DFT results

Compound	System	Functional	Remark	net Bader charge of the reacting Zr at the TS [e]	net Bader charge of the reacting N at the TS [e]	net Bader charge of the reacting O at the TS [e]	net Bader charge of the reacting H at the TS [e]
α-cristobalite SiO2(101) with 4.9 single silanols per nm²	reaction O-Zr(NMe2)(OH)2* + H2O → O-Zr(OH)3* + HNMe2 (co-reactant's ligand exchange; following O-H* + Zr(NMe2)4 → O-Zr(NMe2)3* + HNMe2 and then O-Zr(NMe2)3* + H2O → O-Zr(NMe2)2(OH)* + HNMe2 and then O-Zr(NMe2)2(OH)* + H2O → O-Zr(NMe2)(OH)2* + HNMe2; the grafted Zr is bonded to one O and one OH of the surface), 1.63 nm² cell	r²SCAN+rVV10	charges from the smooth valence density	2.65	-1.29	-1.33	0.62